DFT results

crystal  symmetry  case  functional  remark  result  experiment
BaSe2S  P-421m  (100) surface, 3.5 Å film  DFT-PBEsol  -  E_vac − E_CBM 3.5 eV  -
IrGaO4  I41md  C substituting for O (next to 2 Ga and 1 Ir), 3.12% C  DFT (r2SCAN)  -  D(E) averaged from about 0.4 eV below to about 0.4 eV above EF 0.349 states/eV per atom  -
AgCu2Al  Pmmn  (100) surface, 8.6 Å film  HSEsol  doubtful: it includes the strain energy of another functional's geometry  E_surf 1.4 J m-2  -
(11-20)-oriented Ga3AlP2Sb2 surface  P3m1  4.1 Å film  DFT (r2SCAN)  -  valence band maximum below the vacuum level 5.6 eV  -
Ti2TaGe2  P4/mbm  -  optB88-vdW  -  atomic volume 16 A^3/atom  -
Rb4IBr3F4  Amm2  -  hybrid DFT (HSE06)  -  calculated energy band gap 3.3 eV  -
Sn2PtSe6  P-31m  -  rev-vdW-DF2  -  single-crystal elastic constant C33 23.95 GPa; single-crystal elastic constant C44 7.91 GPa; Poisson's ratio νH in the Hill approximation 0.263  -
Al4Zr2TiO12  R-3  -  SevenNet-l3i5 (machine-learned potential)  -  bulk modulus B0 209 GPa  -
(11-20)-oriented Sr2FeAuO6 surface  R-3  5.6 Å film  HSEsol  not the ground state  net spin moment 0.3 μB per atom  -
SrIr2Si2  I4/mmm  neutral Ir-on-Si antisite, 45-atom cell  DFT (r2SCAN)  -  avg. 1NN radial relaxation around the defect (+ outward, − inward) -0.003 Å; max. displacement of host atoms 0.048 Å  -
PdPS  Pbcn  -  HSE06+D3(BJ)  -  calculated max. energy gap near EF 1.763 eV; calculated energy gap between occupied and unoccupied states 1.763 eV  band gap = 1.4 eV (single crystal, 300 to 450 K, thermal gap, twice the activation energy, resistivity vs temperature)
IrPtGe4  -  (110) slab, about 8 Å thick, with Pd for the outermost Ir  DFT-PBEsol  -  average distance from each atom to its closest neighbor 2.546 Å; geometric thickness (center to center of the outermost atoms) 6.432 Å; nearest-neighbour separation between a substitutional atom and the host film 2.510 Å  -
B-Nb2O5  C2/c  Li substituting for Nb, 1 in 8  DFT (r2SCAN)  -  total magnetic moment per cell 4 μ_B; highest spin magnetic moment among all atomic sites 1.372 μ_B  -
Ta5NbRh2  P-4m2  W_Nb defect, 1 in 4  DFT (r2SCAN)  -  D(E) averaged from about 0.4 eV below to about 0.4 eV above EF 0.671 states/eV per atom  -
TlCuMnSe2  I-4m2  In substituting for Mn, 1 in 5  PET-OMat-S (machine-learned potential)  not the ground state  substitution energy 0.7 eV  -
Mo5S3Se7  Cm  two-dimensional (2D) nanosheet, 1 layer  MS0  doubtful: it includes the strain energy of another functional's geometry  formation energy -0.7 eV per atom  -
(010)-oriented CdS surface  Pmmn  19.1 Å film  HSEsol+SOC  -  calculated energy band gap 2.3 eV  bulk CdS (greenockite, P63mc): band gap = 2.4 eV
Hg2Zn4SeTe5  P3m1  Sb_Zn defect (site 1 of 4), 1 in 12  hybrid DFT (HSE06)  doubtful: it includes the strain energy of another functional's geometry  substitution energy 3.1 eV  -
Ca2MgPt4Al3  P-4m2  neutral V_Ca defect, 40-atom cell  BEEF-vdW  -  D(E) averaged from about 0.4 eV below to about 0.4 eV above EF 0.399 states/eV per atom  -
(110)-oriented MnAuAg surface  I4mm  11.8 Å film  PET-OMat-S (machine-learned potential)  -  E_surf 0.9 J m-2  -
(100)-oriented PdCu8 surface  I4/mmm  3.8 Å film  DFT-PBEsol  doubtful: the k-mesh, or the interpolation on it, may be too coarse  work function Φ 4.5 eV  -
Ga2SeTe2  Cc  -  hybrid DFT (HSE06)  -  atomic volume 30 A^3/atom  -
BaPdS2  -  (110) slab, about 11 Å thick  DFT (r2SCAN)  -  valence band maximum below the vacuum level 3.3 eV  -
arsenopyrite-type IrN2  -  Cr_Ir defect, 1 in 16  DFT (r2SCAN)  -  substitution energy -1.5 eV  -
MgCd3Zn2Te6  Cm  -  MACE-MPA-0 (machine-learned potential)  -  bulk modulus B0 37 GPa  -
SrNiSi  P2_13  -  HSEsol  -  calculated energy band gap 0.0 eV  -
(110)-oriented LaYAgCu surface  P4mm  10.0 Å film  DFT-PBEsol  -  work function Φ 3.0 eV  -
purple gold (AuAl2)  -  Mg_Al defect, 6.25% Mg  DFT (r2SCAN)  -  D(E) averaged from about 0.4 eV below to about 0.4 eV above EF 0.278 states/eV per atom  -
Pd2Au5Ag2  C2/m  -  hybrid DFT (HSE06)  -  calculated energy band gap 0.0 eV  -
Ti4Co16CuNi3  P-43m  -  PET-OMat-S (machine-learned potential)  -  polycrystalline transverse sound velocity 3.073 km s⁻¹; θD^el 447.4 K  -
Ba3Ru2NiO9  P-3m1  Re_Ru defect, 1 in 4  DFT (r2SCAN)  not the ground state  total magnetic moment per cell 11 μ_B; highest spin magnetic moment among all atomic sites 1.709 μ_B  -
GeS2  I-42d  Rh substituting for Ge, 1 in 10  MS-B86bl  -  total magnetic moment per cell 0.999 μ_B; highest spin magnetic moment among all atomic sites 0.478 μ_B  -